Mg2Cr2O7(110) slab [No. 12], slab thickness = 9.9 Å by HSEsol → largest single-site spin moment (m_max) 1.607 μB
LaNiO3(010) slab [No. 15], slab thickness = 10.9 Å by HISS → largest single-site spin moment (m_max) 1.188 μB
AgP2VS6 [P2/c], sheet, 1 layer by HSE06+D3(BJ) (remark: not the ground state) → largest single-site spin moment (m_max) 1.856 μB
Rb2PuCl6(10-10) slab [No. 164], slab thickness = 18.8 Å by HSE06 → largest single-site spin moment (m_max) 3.910 μB